Q: What does TM give for Fe6Sn3SiGe2 (Immm) (remark: doubtful: it includes the strain energy of another functional's geometry)?
A: The ΔH_mix relative to Fe2SnGe (Fm-3m) and Fe2SnSi (Fm-3m) is 3.636 meV/atom.